GaNaSSe (space group P3m1) by PBE+D3(BJ) => formation energy from the elements -0.27 eV atom⁻¹
strontium copper antimonide SrCu2Sb2 (space group P4/nmm), -0.5% isotropic strain within the (001) plane by GGA-PBEsol => D(E) averaged from about 0.2 eV below to about 0.2 eV above EF 0.291 states/eV per atom, strain energy 0.351 meV per atom, avg. in-plane stress (+ = tension) -0.499 GPa